Computed values

[r2SCAN meta-GGA] LiCa7V8O16 (C2/m): shear modulus of elasticity = 96 GPa, tensile modulus = 237 GPa
[HSE06+D3] chalcopyrite AgInSe2 (I-42d): formation enthalpy = -0.5 eV per atom [experimental value: formation enthalpy -241.8 kJ/mol]
[r2SCAN meta-GGA] Pd6Ag5Sb (Immm): net spin moment = 0.0 μB/atom
[r2SCAN meta-GGA] η-phase (Nb3Ni2Si): volume per atom = 14 Å³/atom
[r2SCAN+rVV10] Ta2Te3 (P6_3/mmc), (0001) slab: workfunction = 4.6 eV
[r2SCAN meta-GGA] BeCdGe2P4 (I-42m), (101) surface (remark: may be polar): surface energy σ = 0.9 J m-2
[r2SCAN+U] Sr7CuW16O48 (P1): formation enthalpy = -2.4 eV per atom
[a hydrogen-like model (on r2SCAN's band mass)] PdGe64 (R-3m), fluorine interstitial defect (remark: a hydrogen-like estimate): acceptor transition level of the defect above the valence band maximum (HSE06) = 0.02 eV, deepest defect energy level above the VBM or below the CBM, whichever is closer (DFT-HSE06) = 0.02 eV
[r2SCAN meta-GGA] Ba2MoN3 (Cmce), neutral N vacancy, N-rich: energy of formation = 2.5 eV
[r2SCAN meta-GGA] Ba2AgCd (Amm2), neutral barium vacancy, Ba-rich conditions: energy of formation = 1.5 eV
[r2SCAN+rVV10] Zn2P2S6 (R-3): net spin moment = 0.0 μB/atom
[r2SCAN+U] Ni2Mn3O8 (C2/m): volume per atom = 10 Å³/atom